First-principles data

[PET-OMAD-S+D3(BJ) (machine-learned potential)] In2SeS [P-6m2]: atomic volume = 26.1 Å^3/atom
[PBEsol] MnTaC2 [Amm2]: atomic volume = 9.2 Å^3/atom